Simulation summary

compound	space group	case	method	E_vac − EF [eV]
NiPt2Be3	P-3m1	(11-20) surface	DFT-r2SCAN	5.3
ZrAl2Ge (zirconium aluminum germanide)	I4/mmm	(112) face	DFT-r2SCAN	4.0
cubic SrVO3(211) surface	-	-	DFT-r2SCAN	3.9
K-Hg compound K2Hg	P6_3/mmc	(10-11) face	r2SCAN+rVV10	2.3
ReAg6Al2	I4/mmm	(107) surface	DFT-PBEsol	4.4
Ca9W2O9 (calcium tungsten oxide)	P4/nmm	(001) face	DFT-r2SCAN	4.0
Mn-Co-Al compound MnCo4Al5	R-3m	(11-20) face	DFT-r2SCAN	4.7
Sc5AsSe4	Immm	(105) surface	DFT-r2SCAN	3.1
K-La-Au compound KLa2Au4	I4/mmm	(001) face	DFT-r2SCAN	1.2
NiCuSb2 (nickel copper antimonide)	P-3m1	(01-11) face, without spin polarization	DFT-r2SCAN	4.5
Ta-Au compound TaAu2	Cmcm	(001) face	DFT-r2SCAN	4.9
L12 Pt3Pb(221) surface	Pm-3m	-	DFT-r2SCAN	4.4
VW4Ge3 (vanadium tungsten germanide)	I4/mcm	(100) face	DFT-r2SCAN	4.2
Mo3Ir	Pm-3n	(100) surface	DFT-r2SCAN	4.5
Ti9In4C6 (titanium indium carbide)	P6_3/mmc	(0001) face	DFT-r2SCAN	4.2
Ca2Ru2Al2B	I4/mmm	(001) surface	DFT-r2SCAN	2.8
Ni3Al2Si3 (nickel aluminum silicide)	Pmmn	(100) face, without spin polarization	DFT-r2SCAN	4.9
Er2RhAs2 (erbium rhodium arsenide)	P6_3/mmc	(0001) face	r2SCAN+rVV10	4.3
Cu-Ni-Al compound Cu2NiAl	Pmma	(100) face, without spin polarization	DFT-r2SCAN	4.9
Pd5B2	C2/c	(201) surface	DFT-r2SCAN	4.8
MoSi (molybdenum silicide)	P4/nmm	(001) face	DFT-r2SCAN	4.3
Ta6CN2(2-1-11) surface	P-31m	-	DFT-r2SCAN	4.6
PdRhTe2 (palladium rhodium telluride)	P-3m1	(10-11) face	DFT-r2SCAN	4.8
Ti2AsSe2	R-3m	(0001) surface	DFT-r2SCAN	5.3
Lu-Co-Ga compound LuCoGa	Pnma	(101) face	DFT-r2SCAN	3.4
BaLa2Ni6B6C3	I4/mmm	(112) surface, no spin	DFT-r2SCAN	3.1
Pr3Sm2Ge3 (praseodymium samarium germanide)	P6_3/mcm	(0001) face	DFT-PBEsol	2.5
Fe-Co compound Fe2Co	I4/mmm	(101) face	DFT-r2SCAN	4.0
Ta-Pt compound TaPt2	Cmcm	(110) face	DFT-r2SCAN	4.1
Fe-Al compound Fe2Al3	C2/m	(21-1) face	DFT-r2SCAN	4.5
La3BN	Pnma	(100) surface	DFT-r2SCAN	2.5
Sr2LaSbS2(01-12) surface	P-3m1	-	r2SCAN+rVV10	3.1